DFT results

compound & space group & system & theory & remark & εzz (z normal to the (001) plane) [%] \\
\hline
FeCoO2 & P4/mmm & -0.75% biaxial strain in the (001) plane & DFT-PBEsol & not the ground state & 0.829 \\
Hf3Nb2O10 & I4/mmm & +2.4% biaxial strain in the (001) plane & DFT-r2SCAN & - & -1.097 \\